Calculated properties

- gaseous SeCl2, name: selenium dichloride: ωB97M-V//ωB97X-D3(BJ) electron affinity (adiabatic) 2.40 eV